{"compound": "triclinic Hf2ZrSnS8", "space_group": "P1, triclinic", "method": "evGW@r2SCAN", "calculated band gap Eg [eV]": 1.8}
{"compound": "monoclinic Sn2H2Cl4", "space_group": "P2_1/c, monoclinic", "method": "DFT-HSE06", "calculated band gap Eg [eV]": 4.4}